With HSE06, we obtain for TcAs4 (space group #2) a negative of the reaction energy for O2 uptake of 3.92 eV per molecule and a first-step O2 uptake by mass of 6.0 %.